Calculated properties

compound, space group, functional, compression modulus [GPa]
VIn2Te4, P-3m1, r2SCAN+rVV10, 29